Calculations on the band of the C-C stretch of CH3 bonded to C (the lower in wavenumber of 2 such; 3 modes per cell) at the reacting site after the step O-H* + Hf(OiPr)4 → O-Hf(OiPr)3* + iPrOH on OH-terminated α-cristobalite SiO$_{2}$(101) with 4.9 single Si-OH groups per nm² (supercell cross-section 1.6 nm²) with DFT (PBEsol) (remark: such values missed their lab check in r2SCAN+rVV10; another conformer than in r2SCAN+rVV10; the product may have lower forms) yield an intensity-weighted ⟨ν̃_harm⟩ of 824 cm⁻¹.